Calculated properties

reactant complex of the gas-phase abstraction Ru(chd)(CO)3 + NH2 → Ru(cyclo[CH2CHCHCHCHCH])(CO)3 + NH3, doublet; chd: 1,3-cyclohexadiene; PW6B95-D3(BJ)//ωB97X-D3(BJ) (remark: not checked against measurements); enthalpy at 298 K relative to the separated reactants: -3.9 kJ/mol
an intermediate of the gas-phase ligand exchange Cu(Me-amd) + Al(CH3)3 → Cu(CH3) + Al(Me-amd)(CH3)2, singlet, with both the old and the new bonds; Me-amd: N,N'-dimethylacetamidinate; ωB97M-V//ωB97X-D3(BJ) (remark: not checked against measurements); enthalpy at 298 K relative to the separated reactants: -243.7 kJ/mol
the product complex of the gas-phase ligand exchange Cu(acac)2 + AlH3 → CuH(acac) + AlH2(acac), doublet; acac: acetylacetonate; PBE0-D3(BJ)//ωB97X-D3(BJ) (remark: not checked against measurements); enthalpy at 298 K relative to the separated reactants: -207.7 kJ/mol
intermediate complex in the ligand exchange MoOCl4 + Al(C2H5)3 → MoO(C2H5)Cl3 + Al(C2H5)2Cl in the gas phase, singlet spin state, has both the bonds the reaction breaks and those it forms, lies off the path; ωB97M-V//ωB97X-D3(BJ) (remark: not checked against measurements); enthalpy at 298 K relative to the separated reactants: -44.5 kJ/mol